Simulation summary

Within vdW-DF-C09, LaNiAl4Ge2 (R-3m) is found to have a density of states within about 0.2 eV of the Fermi level of 0.233 states/eV per atom. RuAgZn2 (P4/mmm) (at the lattice parameters of RuCuZn2) was studied in r2SCAN+SOC, where its density of states within about 0.2 eV of the Fermi level equals 0.330 states/eV per atom. Within HSE, ZrWS2Te2 (P3m1) (at 6 GPa) is found to have a density of states within about 0.2 eV of the Fermi level of 0.276 states/eV per atom. SrLaSbS (R3m) (at the lattice parameters of SrLaAsS) was studied in AM05, where its density of states within about 0.2 eV of the Fermi level equals 0.095 states/eV per atom. Within GGA-PBEsol, ordered Sr0.5Ca0.5Ag (P4/mmm) is found to have a density of states within about 0.2 eV of the Fermi level of 0.744 states/eV per atom, a shear modulus (Hill average) of 17.05 GPa, a Young's modulus (Hill average) of 44.26 GPa, an elastic constant C11 of 52.05 GPa, an elastic constant C12 of 27.50 GPa and an elastic constant C13 of 27.39 GPa. Ca2O5I (C2) was studied in r²SCAN, where its density of states within about 0.2 eV of the Fermi level equals 0.364 states/eV per atom. NbB4 (Immm) (at the lattice parameters of CrB4) was studied in r²SCAN, where its density of states within about 0.2 eV of the Fermi level equals 0.242 states/eV per atom. Ca2Ag3 (Immm) (at the lattice parameters of Ca2Pd3) was studied in WC, where its density of states within about 0.2 eV of the Fermi level equals 0.514 states/eV per atom. Within LDA, In2Ga2N3As (Pmm2) ((010) plane strained biaxially by +1.2%) is found to have a density of states within about 0.2 eV of the Fermi level of 0.115 states/eV per atom, an energy relative to the unstrained cell of 3.177 meV/atom and a mean in-plane stress, positive in tension of 2.674 GPa. Within rMS-RPBEl, HgHfPd (P4/nmm) is found to have a density of states within about 0.2 eV of the Fermi level of 0.506 states/eV per atom. Within LDA (VWN), Pt2Mo-type VNi2 ([001] axis strained by +3%, remaining dimensions unchanged) is found to have a density of states within about 0.2 eV of the Fermi level of 0.874 states/eV per atom and a mean Fermi velocity of 3.412 10⁵ m/s. Sn3SSe3Te2 (P3m1) was studied in r²SCAN, where its density of states within about 0.2 eV of the Fermi level equals 0.198 states/eV per atom.